{"compound": "hydroxylated (101) face of α-cristobalite SiO₂ with 4.9 OH nm⁻² present as single silanols", "system": "band of the antisymmetric Hf-O stretch of O bonded to C and Hf (one mode per cell) at the reacting site after the step O-Hf(OMe)3* → O-HfH(OMe)2* + H2C=O (earlier: Hf(OMe)4 monomer binds at O-H and loses OMe as MeOH), 1.6 nm² surface cell", "method": "GGA-PBEsol", "remark": "not checked against measurements; another conformer than in r2SCAN+rVV10; the product may have lower forms; less sure, as it couples to atoms that were held", "infrared band strength per cell for out-of-plane polarisation [km/mol]": 0.3}